First-principles data

| Crystal | Space group | System | Functional | Remark | Result |
|---|---|---|---|---|---|
| InGa2AsSb2 | Pm | silicon atom occupying an arsenic lattice site (Si_As) (next to 4 Ga), 1 in 4 | PBEsol+D3(BJ) | - | calculated E_LUMO − E_HOMO 0.000 eV |
| Y3Sc2InN6 | P-3m1 | neutral N interstitial, 36-atom cell | SOGGA | - | calculated E_LUMO − E_HOMO 0.000 eV |
| Ca6TiO8 | Fm-3m | neutral Ti-on-Ca antisite, 30-atom cell | hybrid DFT (HSE06) | - | calculated E_LUMO − E_HOMO 0.824 eV; total spin moment m_s of the cell 2 μ_B; largest atomic spin magnetic moment 0.919 μ_B |
| MgMoN2 | P63/mmc | Ca substituting for Mo, 1 in 8 | DFT (r2SCAN) | doubtful: the moment doesn't fit the electron count, so bands are partly filled on this k-mesh | calculated E_LUMO − E_HOMO 0.000 eV |
| K2N2O5 | P1 | neutral O vacancy (site 5 of 5), 54-atom cell | hybrid DFT (HSE06) | - | calculated E_LUMO − E_HOMO 2.321 eV; total spin moment m_s of the cell 2 μ_B; largest atomic spin magnetic moment 0.909 μ_B |
| Pb3Sn2S3Te2 | Cm | neutral tin monovacancy (V_Sn) (next to 4 S and 2 Te), 30-atom cell | B1WC | - | calculated E_LUMO − E_HOMO 0.789 eV |
| In5GaP2As4 | P3m1 | silicon atom occupying a gallium lattice site (Si_Ga), 1 in 4 | GAM | doubtful: the moment doesn't fit the electron count, so bands are partly filled on this k-mesh | calculated E_LUMO − E_HOMO 0.000 eV |
| AgGaSe2O8 | C2/m | neutral Ag-on-Ga antisite, 48-atom cell | RS-DDH | doubtful: the k-mesh, or the interpolation on it, may be too coarse | calculated E_LUMO − E_HOMO 1.055 eV |
| GaSb (gallium(III) antimonide) | - | tantalum atom occupying a gallium lattice site (Ta_Ga), 12.5% Ta | DFT (r2SCAN) | - | calculated E_LUMO − E_HOMO 0.000 eV |
| MgAuF5 | P-1 | - | HISS | - | calculated E_LUMO − E_HOMO 5.569 eV |
| Sr2SnO4 | P42/ncm | Ge substituting for O (site 1 of 3), 1 in 16 | hybrid DFT (HSE06) | - | calculated E_LUMO − E_HOMO 0.000 eV |
| NaLi2AcP2 | P-3m1 | strontium atom occupying an actinium lattice site (Sr_Ac), 11.1% Sr | hybrid DFT (HSE06) | - | calculated E_LUMO − E_HOMO 0.000 eV |
| Ga4Al2AsSb5 | P3m1 | tellurium atom occupying an antimony lattice site (Te_Sb) (site 3 of 5), 1 in 20 | DFT (LDA) | - | calculated E_LUMO − E_HOMO 0.000 eV |
| ReOCl4 | I4 | neutral oxygen monovacancy (V_O), 30-atom cell | r²SCAN+rVV10 | doubtful | calculated E_LUMO − E_HOMO 0.225 eV |
| epsilon-indium(II) selenide | - | nickel atom occupying an indium lattice site (Ni_In) (site 2 of 2), 1 in 16 | HSE06+D3(BJ) | - | calculated E_LUMO − E_HOMO 0.000 eV; total spin moment m_s of the cell 1 μ_B; largest atomic spin magnetic moment 1.050 μ_B |
| InAl4AsSb4 | R3m | neutral antimony monovacancy (V_Sb) (site 2 of 4), 70-atom cell | optB88-vdW | - | calculated E_LUMO − E_HOMO 0.000 eV |
| zinc-blende indium mononitride | - | silver atom occupying an indium lattice site (Ag_In), 1 in 16 | v2-sregTM | - | calculated E_LUMO − E_HOMO 0.000 eV |
| Sn2S3Te | - | neutral sulfur monovacancy (V_S) (site 1 of 2) in a sheet, 36-atom cell | DFT (LDA) | - | calculated E_LUMO − E_HOMO 0.146 eV |
| Ba3Ru4Ga4 | I-43m | strontium atom occupying a barium lattice site (Sr_Ba), 8.33% Sr | hybrid DFT (HSE06) | - | calculated E_LUMO − E_HOMO 0.000 eV |
| FeNiSb6 | C2/m | neutral antimony monovacancy (V_Sb) (site 3 of 4), 32-atom cell | DFT (r2SCAN) | - | calculated E_LUMO − E_HOMO 0.000 eV |
| monoclinic gallium monotelluride | - | tin atom occupying a tellurium lattice site (Sn_Te) (site 3 of 3), 1 in 18 | rVV10 | - | calculated E_LUMO − E_HOMO 0.000 eV |
| Ga6Al2P7Sb | P1 | zinc atom occupying an aluminum lattice site (Zn_Al) (next to 2 P and 2 Sb), 1 in 4 | DFT (PBEsol) | - | calculated E_LUMO − E_HOMO 0.000 eV |
| TaNbP2 | C2 | - | DFT (LDA) | - | calculated E_LUMO − E_HOMO 0.000 eV |
| rutile tin(IV) oxide | - | cobalt atom occupying a tin lattice site (Co_Sn), 1 in 8 | DFT (PBEsol) | - | calculated E_LUMO − E_HOMO 0.039 eV |